GaN (P6_3mc, no. 186), ordered Al-for-Ga substitution (1 per 6 Ga sites), WZ structure, P31m Ga5AlN6 cell, charge state q = 0
functional: DFT (r2SCAN)
remark: good to about 1 Å³
volume change per Al atom (from the pure host): -2.1 Å³